DFT results

| compound | case | functional | remark | mode-averaged phonon-defect scattering rate at 2 THz with only the interatomic force constants (IFCs) perturbed [ns⁻¹] | mode-averaged phonon-defect scattering rate at 3 THz with only the interatomic force constants (IFCs) perturbed [ns⁻¹] | mode-averaged phonon-defect scattering rate at 4 THz with only the interatomic force constants (IFCs) perturbed [ns⁻¹] | mode-averaged phonon-defect scattering rate at 6 THz with only the interatomic force constants (IFCs) perturbed [ns⁻¹] | mode-averaged phonon-defect scattering rate at 8 THz with only the interatomic force constants (IFCs) perturbed [ns⁻¹] | mode-averaged phonon-defect scattering rate at 12 THz with only the interatomic force constants (IFCs) perturbed [ns⁻¹] |
|---|---|---|---|---|---|---|---|---|---|
| β-SiC | iron-on-silicon substitution (Fe_Si), net charge +1, 1 unpaired e⁻, 1E20 defects/cc, free-carrier scattering omitted | r2SCAN + T-matrix and Boltzmann transport | this method missed its lab check on dopants that give free carriers; the defect's scattering is probably a little low; leaves out scattering by the defect's spin or reorientation | 0.062 | 0.33 | 1.1 | 5.6 | 48 | 52 |